First-principles data

According to rev-vdW-DF2, In3B5N5As3 [P3m1] has a DOS near EF (about ±0.4 eV) of 0.332 states/eV per atom.
At the DFT-PBEsol level, tetragonal Fe3SnCd2 [P4/mmm, No. 123] shows a volume per atom of 15.3 Å^3/atom.
At the DFT-r2SCAN level, orthorhombic Ba2Lu2O5 [Ima2, No. 46] (+1.5% isotropic strain within the (100) plane) (remark: doubtful) shows a harmonic average of the effective mass of holes over crystal directions of 0.911 mₑ.
According to OFR2, MoPtCo6 [P4/mmm] has a DOS near EF (about ±0.2 eV) of 0.988 states/eV per atom, a spin polarisation of the electronic states near the Fermi level of -49.94 % and a largest local spin magnetic moment μ_spin of 1.591 μ_B.
At the PET-OMat-S (machine-learned potential) level, orthorhombic Mn5Zn [Cmmm, No. 65] (remark: without LO-TO splitting) shows a maximum zone-center phonon frequency (no LO-TO splitting) of 278 cm⁻¹.
According to DFT (LDA), hexagonal Mn5Ni [P-62m, No. 189] (remark: doubtful: it includes the strain energy of another functional's geometry) has a formation energy of -0.05 eV/atom.
At the DFT-PBEsol level, tetragonal LaPd2GeSb [P4/nmm, No. 129] shows a formation energy of -0.94 eV/atom.
At the HSEsol level, monoclinic Pb3Ti2SnO9 [Cm, No. 8] ([001] axis strained uniaxially by -4.5%) shows a computed Eg (direct) of 3.602 eV.